According to r2SCAN ΔSCF, the nearest metal to an H on metal at an O vacancy holding one H (charge -1; with two electrons trapped on metals) in amorphous InGaZnO4 of low density (5.53 g/cm³) (remark: not checked against measurements; a learned potential made the glass; most sites may ionize in a larger cell; some sites include a lasting rearrangement of the glass; most sites are probably less stable than at charge +1) has a 1-standard-deviation spread of the Zn 2p XPS chemical shift over the 8 sites at which that atom is zinc of 0.24 eV.